First-principles data

## Zn2SSe (space group P3m1), -1% (0001) biaxial strain
mBJ results
mean electron mass: 0.24 electron masses

## LaLuAl2O6 (space group R32), +2.4% equibiaxial strain in (0001), other strain components zero
r2SCAN results
mean electron mass: 1.75 electron masses